Computed values

tin monoxide [Cmce], started as Cmc21; DFT-LDA (remark: doubtful: it includes the strain energy of another functional's geometry); energy relative to the Cmce phase: -0.020 meV atom⁻¹
gray arsenic; PBEsol+D3(BJ); energy relative to the Cmce phase: -58.24 meV atom⁻¹
alpha-PbO [P4/nmm]; rev-vdW-DF2; energy relative to the Cmce phase: -23.40 meV atom⁻¹